Calculated properties

## ZrVGe [P4/nmm]
DFT-PBEsol results
density of states within about 0.4 eV of the Fermi level: 0.524 states/eV per atom
highest zone-centre vibration of the computed cell: 314.0 cm⁻¹

## Ti6MoWCo4 [I4/mmm]
DFT-HSE06 results
density of states within about 0.4 eV of the Fermi level: 0.569 states/eV per atom
energy of mixing from Ti3WCo2 and Ti3MoCo2 in the P4/mmm structure: 1.060 meV/atom

## SrAg3AlGa [P63/mmc]
DFT-r2SCAN results
remark: doubtful
density of states within about 0.4 eV of the Fermi level: 0.409 states/eV per atom

## Zr3TiV2C6 [P3m1], on the lattice of Ta3TiV2C6
r²SCAN+SOC results
density of states within about 0.4 eV of the Fermi level: 0.300 states/eV per atom